First-principles data

amorphous InGaZnO4 with a low mass density of 5.53 g cm⁻³, O atom (bonded to 2 In and 1 Ga; 3.57 Å from the defect) at interstitial H (charge -1; as a hydroxyl; nearest metals Ga at 2.4 Å, In at 2.6 Å, In at 2.7 Å, Ga at 2.7 Å and Ga at 2.9 Å) / LAK on r2SCAN geometries (remark: such values missed their lab check; a learned potential made the glass; metals trap two of the electrons, and in HSE06 such forms are almost never as stable as charge +1) / nuclear quadrupole coupling constant C_Q of ¹⁷O 3.11 MHz